First-principles data

formula	space group	functional	V/N [Å3/atom]
PbSn2MgS4	P2/m	PET-OMAD-S (machine-learned potential)	22.8